TiTaN2 (space group I41/amd), Li on Ti's site, an ordered alloy | r²SCAN (remark: not checked against measurements) | solution energy of Li relative to bulk Li and bulk Ti: -0.04 eV
TiAl3 (space group I4/mmm), Mn on Al's site, the lowest of the inequivalent sites, rich limits set by the pure elements or spontaneous vacancies, ignoring other compounds | optB86b-vdW on r²SCAN geometries (remark: not checked against measurements) | Mn impurity formation energy in the Ti-rich limit, referenced to bulk Mn: 0.53 eV | Mn impurity formation energy in the Al-rich limit, referenced to bulk Mn: 1.07 eV
NiAl (space group Pm-3m), tin dopant on an aluminum site | optB86b-vdW on r²SCAN geometries (remark: not checked against measurements) | solution energy of Sn relative to bulk Sn and bulk Al: 1.57 eV
added Tl atom in a-InGaZnO4, total charge +3, EF halfway between the band edges, sample mean over cells with the metal at each cell's lowest-energy site | r²SCAN+rVV10 on r²SCAN geometries (remark: not checked against measurements; a learned potential made the glass) | dissolution energy relative to bulk Tl: -0.77 eV | solution energy relative to a free Tl atom: -3.12 eV
single Mg interstitial in amorphous SiOₓ, x = 1.5, total charge +2, EF halfway between the band edges, sample mean over cells with the metal at each cell's lowest-energy site | PBEsol on r²SCAN geometries (remark: not checked against measurements; the glass is a bond-switching model; the glass settled further in some cells) | dissolution energy relative to bulk Mg: 1.59 eV | solution energy relative to a free Mg atom: -0.12 eV
a-SiO2 (normal density, bond-switching model), one NH3 molecule, site of lowest insertion energy in one supercell, nearest atom of the unperturbed glass 2.31 Å from its center, tightest contact N–Si 2.05 Å | r²SCAN on r²SCAN+rVV10 geometries (remark: not checked against measurements; the glass is a bond-switching model) | dissolution energy (referenced to the free gas, negative if favorable): -0.39 eV
added Rh atom in a-HfSiO4, total charge -1, EF halfway between the band edges, sample mean over cells with the metal at each cell's lowest-energy site | DD-PBE0 on r²SCAN geometries (remark: not checked against measurements; a learned potential made the glass) | solution energy relative to a free Rh atom: -0.76 eV
Ti3SiC2 (space group P63/mmc), cobalt dopant on a silicon site | PBEsol on r²SCAN geometries (remark: not checked against measurements) | solution energy of Co relative to bulk Co and bulk Si: 1.58 eV
MoP (space group P-6m2), cobalt dopant on a molybdenum site, chemical potentials bounded by the elemental phases or spontaneous vacancy formation, competing compounds not considered | RPBE on r²SCAN geometries (remark: not checked against measurements) | Co impurity formation energy in the Mo-rich limit, referenced to bulk Co: 1.44 eV | Co impurity formation energy in the P-rich limit, referenced to bulk Co: 0.18 eV
interstitial Co atom in a-SiC:H with 42% H, total charge -1, EF halfway between the band edges, sample mean over cells with the metal at each cell's lowest-energy site | DD-PBE0 on r²SCAN geometries (remark: not checked against measurements; the glass is a bond-switching model; the glass settled further in some cells) | solution energy relative to a free Co atom: -1.26 eV
a-SiCN:H (21 at.% H, Si46N32C26H28), one H2O molecule, min.-energy site, 1 cell, d(center–nearest atom) = 2.02 Å in pristine glass, min. contact d(H···H) = 1.67 Å | rev-vdW-DF2 on r²SCAN+rVV10 geometries (remark: not checked against measurements; the glass is a bond-switching model; bonds of the glass change; for the intact gas, which may also react with the glass) | dissolution energy (referenced to the free gas, negative if favorable): -1.01 eV
RuAl (space group Pm-3m), nickel dopant on an aluminum site, chemical potentials bounded by the elemental phases or spontaneous vacancy formation, competing compounds not considered | optB86b-vdW on r²SCAN geometries (remark: not checked against measurements) | Ni impurity formation energy in the Ru-rich limit, referenced to bulk Ni: 0.56 eV | Ni impurity formation energy in the Al-rich limit, referenced to bulk Ni: 1.81 eV
Ni3Al (space group Pm-3m), V_Al–B complex, B coordinated by 8 Ni, vacancy formation energy included, referenced to α-rhombohedral B and elemental Al | RPBE on rescaled r²SCAN geometries (remark: not checked against measurements; run without spin, though r2SCAN would give the crystal moments) | solution energy without ZPE correction: 2.41 eV
organosilicate glass (SiCOH) with two methyl groups to three Si (modelled as Si27C18O45H54), one HCl molecule, at one cell's lowest site, centred 3.13 Å from the nearest atom of the undisturbed glass, closest contact H to O 1.93 Å | r²SCAN+rVV10 (remark: not checked against measurements; the glass is a bond-switching model) | dissolution energy (referenced to the free gas, negative if favorable): -0.44 eV | change in zero-point energy on dissolution: 0.05 eV
added Al atom in a-Mo2C, relaxed from the largest voids, site-averaged | PBEsol on r²SCAN geometries (remark: not checked against measurements; a learned potential made the glass) | dissolution energy relative to bulk Al: 0.84 eV
Ru (space group P63/mmc), Ag on Ru's site | RPBE on r²SCAN geometries (remark: not checked against measurements) | dissolution energy of Ag, referenced to bulk Ag: 1.93 eV
single Al interstitial in amorphous SiOₓ, x = 1.75, total charge +2, EF halfway between the band edges, sample mean over cells with the metal at each cell's lowest-energy site | r²SCAN (remark: not checked against measurements; the glass is a bond-switching model) | dissolution energy relative to bulk Al: 4.20 eV | solution energy relative to a free Al atom: 0.61 eV
Cu (space group Fm-3m), carbon interstitial, energetically favored site, carbon surrounded by 6 Cu, supplied by CH4 decomposition giving off H2 | PBEsol on rescaled r²SCAN geometries (remark: the same calculation in r2SCAN missed its lab check on heats of solution) | solution energy without ZPE correction: 3.93 eV | zero-point-corrected dissolution energy (zero-point term from r²SCAN): 3.38 eV
one Al atom dissolved in the fluorosilicate dielectric (SiOF) with 7% F, total charge +3, EF halfway between the band edges, sample mean over cells with the metal at each cell's lowest-energy site | r²SCAN+rVV10 on r²SCAN geometries (remark: not checked against measurements; the glass is a bond-switching model) | dissolution energy relative to bulk Al: 4.12 eV | solution energy relative to a free Al atom: 0.38 eV
Ru2Al3 (space group I4/mmm), V_Al–F complex, minimum-energy V_Al site, F neighbors: 4 Al + 1 Ru, incl. E_f(V_Al), μ_F from HF consumed and H2 formed, μ_Al from elemental Al | RPBE on rescaled r²SCAN geometries (remark: not checked against measurements) | solution energy without ZPE correction: 4.05 eV | zero-point-corrected dissolution energy (zero-point term from r²SCAN): 3.98 eV
organosilicate glass (SiCOH) with one methyl group to three Si (modelled as Si30C10O55H30), one N2 molecule, at one cell's lowest site, centred 2.64 Å from the nearest atom of the undisturbed glass, closest contact N to H 2.83 Å | r²SCAN on r²SCAN+rVV10 geometries (remark: not checked against measurements; the glass is a bond-switching model) | dissolution energy (referenced to the free gas, negative if favorable): -0.04 eV
RuSi (space group Pm-3m), Cl trapped at a vacancy of Ru, Cl next to 6 Si and 2 Ru, including the vacancy's formation, Cl taken from HCl with release of H2, removed Ru referred to the pure element | r²SCAN+rVV10 on rescaled r²SCAN geometries (remark: not checked against measurements) | solution energy without ZPE correction: 7.20 eV | zero-point-corrected dissolution energy (zero-point term from r²SCAN): 7.20 eV
NiSi (space group Pnma), interstitial B, most stable site, B next to 4 Si and 6 Ni, B taken from α-rhombohedral B | r²SCAN (remark: not checked against measurements) | solution energy without ZPE correction: 2.14 eV
HfO2 in non-crystalline form, one Kr atom, site of lowest insertion energy in one supercell, nearest atom of the unperturbed glass 1.94 Å from its center, tightest contact Kr–O 2.70 Å | PBE0-D3(BJ) on r²SCAN+rVV10 geometries (remark: not checked against measurements; a learned potential made the glass; bonds of the glass change) | dissolution energy (referenced to the free gas, negative if favorable): 2.32 eV